Pb₃CaBr₈ in #215 by HSE06 hybrid DFT => theoretical band gap 3.6 eV
Sn₈Cu₇CoCa₈ in #156 by r2SCAN meta-GGA (remark: the magnetic order is undecided) => net magnetic moment 0.0 μB per atom
Bi₃YLa₂Te₂ in #139, wavelength: 633, thickness: 10 by r2SCAN meta-GGA => chroma C* 11, share of sunlight that a flat surface absorbs 52 %, share of daylight that a film 10 nm thick passes 32 %, width of the hyperbolic range of photon energy 1.02 eV
SrGe₂B₂O₈ in #62 by r2SCAN meta-GGA => hole mass in the heaviest direction 48.66 mₑ, holes' distance to the next band at their edge 0.06 eV, electrons' least distance to the next band, among the states near their edge 1.19 eV, holes' least distance to the next band, among the states near their edge 0.00 eV, distance from the electrons' edge to the other spin's 0.00 eV, distance from the holes' edge to the other spin's 0.00 eV
B-Ta₂O₅ in #15 by HSE06 hybrid DFT => net magnetic moment 0.0 μB per atom
V₃Cd₃RbO₁₁ in #14 by HSE06 hybrid DFT => theoretical least direct gap 4.60 eV
Ba₃Ge₄ in #12 by r2SCAN meta-GGA => net magnetic moment 0.0 μB per atom
Hf₂N₂Se in #194 by HSE06 hybrid DFT => net magnetic moment 0.0 μB per atom